Calculated properties

- bare Rh(111), HfCl4 adsorbed on a full inhibitor layer of (dimethylamino)trimethylsilane (bound by SiMe3(NMe2) → SiC5H14N* + ½ H2; 2.0 per nm²), 0.99 nm² cell, gas at 10 Pa: transition-state theory on r2SCAN+rVV10 (remark: not checked against measurements; it binds more strongly between the inhibitors; r2SCAN+rVV10's magnetism here may be an artefact; with estimated vibrations) log10(equilibrium coverage) of the molecularly adsorbed species at 250 °C, as a fraction of sites and with reactions neglected -6.5
- bare cobalt(0001), (2,4-dimethylpentadienyl)(ethylcyclopentadienyl)ruthenium adsorbed, in-plane cell area 0.84 nm², pressure of the gas 10 Pa: transition-state theory on optB88-vdW//r2SCAN+rVV10 (remark: not checked against measurements; a lower, reacted state exists) log10(equilibrium coverage) of the molecularly adsorbed species at 250 °C, as a fraction of sites and with reactions neglected -2.8
- bare copper(111), HfCl4 adsorbed on a full inhibitor layer of diethyl disulfide (bound by Et2S2 → 2 C2H5S*; 2.7 per nm²), in-plane cell area 1.48 nm², pressure of the gas 10 Pa: transition-state theory on optB88-vdW//r2SCAN+rVV10 (remark: not checked against measurements; with estimated vibrations) log10(equilibrium coverage) of the molecularly adsorbed species at 250 °C, as a fraction of sites and with reactions neglected -7.6
- bare tungsten(110), isopropoxodimethylaluminium adsorbed on a full inhibitor layer of aniline (bound by aniline → C6H6N* + ½ H2; 2.7 per nm²), in-plane cell area 1.48 nm², pressure of the gas 10 Pa: transition-state theory on r2SCAN+rVV10 (remark: not checked against measurements; with estimated vibrations) log10(equilibrium coverage) of the molecularly adsorbed species at 250 °C, as a fraction of sites and with reactions neglected -2.4
- native oxide of molybdenum, modeled as amorphous MoO$_3$ with 4.1 OH per nm², MoCl5 adsorbed on a full inhibitor layer of (dimethylamino)trimethylsilane (bound by SiMe3(NMe2) + H* → SiC3H9* + C2H7N; 2.7 per nm²), in-plane cell area 1.46 nm², pressure of the gas 10 Pa: transition-state theory on rev-vdW-DF2//r2SCAN+rVV10 (remark: not checked against measurements; a surface atom is drawn up, over an unknown barrier; one patch of a glass that a learned potential made; with estimated vibrations) log10(equilibrium coverage) of the molecularly adsorbed species at 400 °C, as a fraction of sites and with reactions neglected -9.9
- β-Si3N4(0001) with 6.0 Si-H and 6.0 NH per nm², MoF6 adsorbed, 1.50 nm² cell, gas at 10 Pa: transition-state theory on HSE06-D3(BJ)//r2SCAN+rVV10 (remark: not checked against measurements; includes a rearrangement of the surface; the adsorbed molecule has a nearly broken bond) log10(equilibrium coverage) of the molecularly adsorbed species at 250 °C, as a fraction of sites and with reactions neglected 0.0
- a-HfO$_2$ with an OH site density of 6.7 sites/nm², HfCl4 adsorbed on a full inhibitor layer of trichloro(propyl)silane (bound by Si(nPr)Cl3 + H* → SiC3H7Cl2* + HCl; 2.5 per nm²), less one molecule per cell,, in-plane cell area 1.19 nm², pressure of the gas 10 Pa: transition-state theory on r2SCAN+rVV10 (remark: not checked against measurements; one patch of a glass that a learned potential made; with estimated vibrations) log10(equilibrium coverage) of the molecularly adsorbed species at 250 °C, as a fraction of sites and with reactions neglected 0.0
- bare Mo(110), MoF6 adsorbed on a full inhibitor layer of bis(dimethylamino)dimethylsilane (bound by SiMe2(NMe2)2 → SiC6H17N2* + ½ H2; 2.0 per nm²), less one molecule per cell,, 1.54 nm² cell, gas at 10 Pa: transition-state theory on rev-vdW-DF2//r2SCAN+rVV10 (remark: not checked against measurements; with estimated vibrations) log10(equilibrium coverage) of the molecularly adsorbed species at 400 °C, as a fraction of sites and with reactions neglected 0.0
- clean (100) surface of TiN, RuO4 adsorbed on a full inhibitor layer of benzaldehyde (bound by benzaldehyde → benzaldehyde*; 2.2 per nm²), in-plane cell area 1.78 nm², pressure of the gas 10 Pa: transition-state theory on optB88-vdW//r2SCAN+rVV10 (remark: not checked against measurements; its electronic state is in doubt; with estimated vibrations) log10(equilibrium coverage) of the molecularly adsorbed species at 250 °C, as a fraction of sites and with reactions neglected 0.0
- bare NiSi(010) surface, indexed in Pnma with b as the shortest axis, bis(cyclopentadienyl)ruthenium adsorbed, in-plane cell area 1.13 nm², pressure of the gas 10 Pa: transition-state theory on rev-vdW-DF2//r2SCAN+rVV10 (remark: not checked against measurements; the adsorbed molecule has a nearly broken bond; the slab has a lower form) log10(equilibrium coverage) of the molecularly adsorbed species at 250 °C, as a fraction of sites and with reactions neglected 0.0
- wurtzite CoO(0001) with 5.7 bridging OH per nm² (a model of native cobalt oxide), bis(ethylcyclopentadienyl)ruthenium adsorbed on a full inhibitor layer of 3-hexyne (bound by hexyne + H* → C6H11*; 2.8 per nm²), in-plane cell area 1.40 nm², pressure of the gas 10 Pa: transition-state theory on rev-vdW-DF2//r2SCAN+rVV10 (remark: not checked against measurements; this method nearly closes the oxide's gap; with estimated vibrations) log10(equilibrium coverage) of the molecularly adsorbed species at 250 °C, as a fraction of sites and with reactions neglected -9.6
- a-Al$_2$O$_3$ with an OH site density of 7.2 sites/nm², WOCl4 adsorbed on a full inhibitor layer of (dimethylamino)trimethylsilane (bound by SiMe3(NMe2) + H* → SiC3H9* + C2H7N; 2.7 per nm²), in-plane cell area 1.11 nm², pressure of the gas 10 Pa: transition-state theory on HSE06-D3(BJ)//r2SCAN+rVV10 (remark: not checked against measurements; one patch of a glass that a learned potential made; the slab has a lower form; with estimated vibrations) log10(equilibrium coverage) of the molecularly adsorbed species at 400 °C, as a fraction of sites and with reactions neglected -7.2
- ZnO(0001) (wurtzite, hydroxylated, bridging OH 5.6/nm²), HfCl4 adsorbed on a full inhibitor layer of (dimethylamino)trimethylsilane (bound by SiMe3(NMe2) + H* → SiC3H9* + C2H7N; 2.8 per nm²), less one molecule per cell,, in-plane cell area 1.44 nm², pressure of the gas 10 Pa: transition-state theory on optB88-vdW//r2SCAN+rVV10 (remark: not checked against measurements; the polar slab has an unscreened field; with estimated vibrations) log10(equilibrium coverage) of the molecularly adsorbed species at 250 °C, as a fraction of sites and with reactions neglected 0.0
- a-Ta$_2$O$_5$ with an OH site density of 4.7 sites/nm², dicarbonyl(methylcyclopentadienyl)(nitrosyl)molybdenum adsorbed, in-plane cell area 1.27 nm², pressure of the gas 10 Pa: transition-state theory on optB88-vdW//r2SCAN+rVV10 (remark: not checked against measurements; one patch of a glass that a learned potential made; the slab has a lower form) log10(equilibrium coverage) of the molecularly adsorbed species at 250 °C, as a fraction of sites and with reactions neglected -2.0
- amorphous Si$_2$N$_2$O surface terminated with 1.7 NH$_2$, 3.4 OH and 3.4 NH groups per nm², bis(cyclopentadienyl)ruthenium adsorbed, in-plane cell area 1.18 nm², pressure of the gas 10 Pa: transition-state theory on ωB97M-V//r2SCAN+rVV10 (remark: not checked against measurements; one patch of a glass that a learned potential made; the slab has a lower form) log10(equilibrium coverage) of the molecularly adsorbed species at 250 °C, as a fraction of sites and with reactions neglected -5.1
- bare WC(0001), W termination, tricarbonyl(trimethylenemethane)ruthenium adsorbed on a full inhibitor layer of (dimethylamino)trimethylsilane (bound by SiMe3(NMe2) → SiC4H12N* + CH3*; 1.1 per nm²), in-plane cell area 0.88 nm², pressure of the gas 10 Pa: transition-state theory on r2SCAN+rVV10 (remark: not checked against measurements; with estimated vibrations) log10(equilibrium coverage) of the molecularly adsorbed species at 250 °C, as a fraction of sites and with reactions neglected 0.0